According to rev-vdW-DF2, an ordered monolayer of the thiol C11H22S (R-SH → RS* + H*, R = undec-10-enyl, H* on a surface anion) on bare Cu2O(111) (3.23 molecules per nm², 1 per cell) (remark: not checked against measurements; a non-stoichiometric surface may be more stable; includes a rearrangement of the surface) has an average reaction energy per adsorbate (uncoated surface and gas as reference, negative = favourable) of -2.47 eV and a ΔE_rxn per unit area (vs uncoated surface + gas, negative if exothermic) of -8.0 eV/nm². At the optB88-vdW//rev-vdW-DF2 level, cleavage of hydrogen from surface-bound C2H5, with C2H4 and H both staying adsorbed, on Al3Ta(110) terminated by aluminum (remark: not checked against measurements) shows a surface reaction energy ΔE, each adsorbate in its own cell of 0.76 eV. At the rev-vdW-DF2 level, the band of the O-H stretch of weakly hydrogen-bonded OH bonded to Si (2 modes per cell) at the reacting site before the step O-H* + HfCp(NMe2)3 → O-Hf(C5H5)(NMe2)2* + HNMe2 on low-cristobalite SiO2(101) (single-silanol coverage: 4.9 nm⁻²) (1.6 nm² per periodic cell) shows a d_avg of the bonds involved in the stretching mode of 0.981 Å. According to DFT-r2SCAN, (Mg, Ti) co-doped layered hexagonal AlN with 8.33% Mg and 8.33% Ti on the cation sites, layers held flat (in-plane cell vectors of the wurtzite phase's (0001) plane scaled by 0% biaxial strain, one special quasi-random Al40Mg4Ti4N48 cell) (remark: not checked against measurements) has an energy above the wurtzite film of 325.5 meV per formula unit.